{"compound": "TiTe (titanium monotelluride)", "space_group": "Pnma", "system": "(010) face, d_slab = 11.0 Å", "method": "r2SCAN meta-GGA", "mean distance to the nearest neighbour [Å]": 2.671, "distance between the film's outermost nuclei [Å]": 10.04, "shortest distance between two atoms [Å]": 2.631}
{"compound": "CdS", "space_group": "Pmmn", "system": "(010) surface, 6.4 Å film", "method": "HSE06 hybrid DFT", "mean distance to the nearest neighbour [Å]": 2.501, "distance between the film's outermost nuclei [Å]": 4.192, "shortest distance between two atoms [Å]": 2.470}
{"compound": "HfCuZn", "space_group": "P-6m2", "system": "(11-20) face, d_slab = 8.6 Å", "method": "r2SCAN meta-GGA", "mean distance to the nearest neighbour [Å]": 2.548, "distance between the film's outermost nuclei [Å]": 6.803, "shortest distance between two atoms [Å]": 2.385}
{"compound": "KAl2NbO6", "space_group": "C2/c", "system": "(001) surface, 11.3 Å film", "method": "GGA-PBEsol", "mean distance to the nearest neighbour [Å]": 1.889, "distance between the film's outermost nuclei [Å]": 9.781, "shortest distance between two atoms [Å]": 1.749}
{"compound": "Cd2HgSeTe2", "space_group": "Cm", "system": "(010) surface, 6.8 Å film", "method": "HSE06 hybrid DFT", "mean distance to the nearest neighbour [Å]": 2.682, "distance between the film's outermost nuclei [Å]": 5.040, "shortest distance between two atoms [Å]": 2.589}
{"compound": "Sr4PbS5", "space_group": "I4/mmm", "system": "(100) face, d_slab = 4.2 Å", "method": "HSE06 hybrid DFT", "mean distance to the nearest neighbour [Å]": 2.780, "distance between the film's outermost nuclei [Å]": 2.099, "shortest distance between two atoms [Å]": 2.761}
{"compound": "IrO2", "space_group": "P42/mnm", "system": "(100) surface, 4.5 Å film", "method": "GGA-PBEsol", "mean distance to the nearest neighbour [Å]": 1.944, "distance between the film's outermost nuclei [Å]": 4.039, "shortest distance between two atoms [Å]": 1.941}
{"compound": "CrGeO4", "space_group": "I4_1md", "system": "(110) face, d_slab = 4.4 Å", "method": "r2SCAN meta-GGA", "mean distance to the nearest neighbour [Å]": 1.783, "distance between the film's outermost nuclei [Å]": 4.065, "shortest distance between two atoms [Å]": 1.764}
{"compound": "TaNiGa", "system": "slab model of the (110) surface, around 12 angstroms thick, outermost gallium swapped out for aluminum", "method": "GGA-PBEsol", "mean distance to the nearest neighbour [Å]": 2.475, "height between the outermost atoms [Å]": 10.40, "distance from a replaced site to the nearest atom of the rest of the film [Å]": 2.461}
{"compound": "LaPtPdIn", "space_group": "P-6m2", "system": "(11-20) face, d_slab = 4.6 Å", "method": "r2SCAN meta-GGA", "mean distance to the nearest neighbour [Å]": 2.764, "distance between the film's outermost nuclei [Å]": 2.464, "shortest distance between two atoms [Å]": 2.722}
{"compound": "UBi2 (uranium dibismuthide)", "space_group": "P4/nmm", "system": "(101) face, d_slab = 7.9 Å", "method": "GGA-PBEsol", "remark": "not the ground state; doubtful", "mean distance to the nearest neighbour [Å]": 3.099, "distance between the film's outermost nuclei [Å]": 6.795, "shortest distance between two atoms [Å]": 3.042}
{"compound": "PdPtGe", "space_group": "I-4m2", "system": "(100) face, d_slab = 6.0 Å", "method": "r2SCAN meta-GGA", "mean distance to the nearest neighbour [Å]": 2.466, "distance between the film's outermost nuclei [Å]": 4.072, "shortest distance between two atoms [Å]": 2.431}
{"compound": "In2AlN3", "space_group": "I-4m2", "system": "(100) face, d_slab = 10.1 Å", "method": "HSE06 hybrid DFT", "mean distance to the nearest neighbour [Å]": 1.992, "distance between the film's outermost nuclei [Å]": 8.650, "shortest distance between two atoms [Å]": 1.833}
{"compound": "InP (indium(III) phosphide)", "system": "slab model of the (110) surface, around 10 angstroms thick, outermost phosphorus swapped out for arsenic", "method": "GGA-PBEsol", "mean distance to the nearest neighbour [Å]": 2.540, "height between the outermost atoms [Å]": 9.028, "distance from a replaced site to the nearest atom of the rest of the film [Å]": 2.582}
{"compound": "VSiSb", "space_group": "P4/nmm", "system": "(100) face, d_slab = 7.0 Å", "method": "r2SCAN meta-GGA", "mean distance to the nearest neighbour [Å]": 2.558, "distance between the film's outermost nuclei [Å]": 5.535, "shortest distance between two atoms [Å]": 2.453}
{"compound": "Hf6NO", "space_group": "R-3", "system": "(10-10) face, d_slab = 8.0 Å", "method": "r2SCAN meta-GGA", "mean distance to the nearest neighbour [Å]": 2.172, "distance between the film's outermost nuclei [Å]": 6.312, "shortest distance between two atoms [Å]": 2.054}
{"compound": "ZnTiO3 (zinc metatitanate)", "space_group": "Cmc2_1", "system": "(010) face, d_slab = 13.7 Å", "method": "HSE06 hybrid DFT", "mean distance to the nearest neighbour [Å]": 1.887, "distance between the film's outermost nuclei [Å]": 11.84, "shortest distance between two atoms [Å]": 1.844}
{"compound": "Ni5Ga2Si", "space_group": "I4/mmm", "system": "(100) surface, 5.4 Å film", "method": "r2SCAN meta-GGA", "mean distance to the nearest neighbour [Å]": 2.390, "distance between the film's outermost nuclei [Å]": 4.197, "shortest distance between two atoms [Å]": 2.310}
{"compound": "BaAgBi", "space_group": "P-6m2", "system": "(11-20) face, d_slab = 7.3 Å", "method": "r2SCAN meta-GGA", "mean distance to the nearest neighbour [Å]": 3.010, "distance between the film's outermost nuclei [Å]": 5.279, "shortest distance between two atoms [Å]": 2.762}
{"compound": "Sr2Sc2Bi2S", "space_group": "I4/mmm", "system": "(100) surface, 4.9 Å film", "method": "r2SCAN meta-GGA", "mean distance to the nearest neighbour [Å]": 2.816, "distance between the film's outermost nuclei [Å]": 3.550, "shortest distance between two atoms [Å]": 2.518}
{"compound": "CsCrTe2", "space_group": "R-3m", "system": "(11-20) face, d_slab = 8.3 Å", "method": "r2SCAN meta-GGA", "mean distance to the nearest neighbour [Å]": 2.969, "distance between the film's outermost nuclei [Å]": 7.569, "shortest distance between two atoms [Å]": 2.640}
{"compound": "FrYO2", "space_group": "P63/mmc", "system": "(11-20) surface, 8.9 Å film", "method": "r2SCAN meta-GGA", "mean distance to the nearest neighbour [Å]": 2.403, "distance between the film's outermost nuclei [Å]": 8.939, "shortest distance between two atoms [Å]": 2.126}
{"compound": "Pd4CuIn", "space_group": "C2/m", "system": "(100) face, d_slab = 12.5 Å", "method": "r2SCAN meta-GGA", "mean distance to the nearest neighbour [Å]": 2.707, "distance between the film's outermost nuclei [Å]": 11.07, "shortest distance between two atoms [Å]": 2.691}
{"compound": "MgSnZn2O4", "space_group": "Cm", "system": "(010) face, d_slab = 6.7 Å", "method": "r2SCAN meta-GGA", "mean distance to the nearest neighbour [Å]": 1.937, "distance between the film's outermost nuclei [Å]": 5.789, "shortest distance between two atoms [Å]": 1.874}